DFT results

WMoS₄ (space group No. 187), uniaxial strain ε = +2.4% along [112̄0]
functional: PET-OMAD-S+D3(BJ) (machine-learned potential)
strain energy per atom: 6.434 meV/atom
uniaxial stress (+ tensile, − compressive): 5.282 GPa